Computed values

formula; space group; case; method; result
Pt7Cu; Fm-3m; Sc incorporated on the Pt sublattice (next to 12 Pt), sublattice concentration 1/28; PBEsol; energy of substitution -3.51 eV
ScIr2Ga4; R-3m; -; r2SCAN; "unit-cell edge length a 4.315 angstrom; c 20.87 angstrom"